DFT results

According to r²SCAN on r²SCAN+rVV10 geometries, a surface Al atom (bonded to 3 N; 2.1 Å below the adsorbate-free surface's top heavy atom) beside intact adsorbed pyridine on AlN (0001) face with adsorbed fluorine (F/top-layer Al atomic ratio = 0.75) (surface coverage 1.00 nm⁻²) (remark: the slab has an unscreened polarization field; a bond of the surface opens) has an initial-state Bader charge of Al (no core hole) of 2.37 e and a Bader charge on core-ionised Al, counting the hole's positive charge of 2.56 e.

According to r²SCAN on r²SCAN+rVV10 geometries, a surface Al atom (bonded to 9 Al, and to O and N of the adsorbate; 0.2 Å above the adsorbate-free surface's top heavy atom) beside intact adsorbed NO on pristine aluminum (111) substrate (surface coverage 0.91 nm⁻²) (remark: at best metastable, as a reacted form is lower) has an initial-state Bader charge of Al (no core hole) of 1.09 e and a Bader charge on core-ionised Al, counting the hole's positive charge of 0.03 e.

According to r2SCAN, Al on As's site in zinc-blende AlAs [F-43m] (charge +4) has a Bader atomic charge at a single Al site (distance to defect centre: 1.0 Å) of 0.90 e, a mean Bader charge on 3 Al atoms at 2.6 Å from the defect centre of 1.80 e, a mean Bader charge on 3 As atoms at 3.3 Å from the defect centre of -2.08 e, a partial charge q from Bader analysis of one Al atom 4.0 Å away from the defect center, the lower in signed value of 2 types there of 1.90 e, a 3-atom average QTAIM charge for the higher-valued of 2 kinds of Al site 4.0 Å from the defect centre of 1.98 e and a mean Bader charge on 5 As atoms at 4.2 Å from the defect centre of -1.96 e.

At the r²SCAN on r²SCAN+rVV10 geometries level, a surface Al atom (bonded to 4 O, and to Cl of the adsorbate; 1.0 Å below the adsorbate-free surface's top heavy atom) beside intact adsorbed BCl3 on clean amorphous Al2O3 surface (surface coverage 0.90 nm⁻²) (remark: one small patch, and a learned potential made the glass; at best metastable, as a reacted form is lower; a bond of the surface opens) shows an initial-state Bader charge of Al (no core hole) of 2.48 e and a Bader charge on core-ionised Al, counting the hole's positive charge of 2.86 e.